Compound, Space group, Theory, Frequency of the lowest Γ-point optical mode (negative values denote imaginary frequencies) [cm^-1]
LaInSe2, Pmn21, r2SCAN, 39.25